Simulation summary

FeIr4Ga3 [P4/mmm] | DFT-r2SCAN | Fermi-level DOS including spin-orbit effects: 0.39 per eV per atom
La2Pt3Al5 [Ibam] | DFT-r2SCAN | Fermi-level DOS including spin-orbit effects: 0.48 per eV per atom | cohesive energy with SOC: 5.17 eV atom⁻¹
Sr2Au4Zn3Ge [P-4m2] | DFT-r2SCAN | Fermi-level DOS including spin-orbit effects: 0.32 per eV per atom
Zr6PTe2 [P-62m] | DFT-r2SCAN | Fermi-level DOS including spin-orbit effects: 1.06 per eV per atom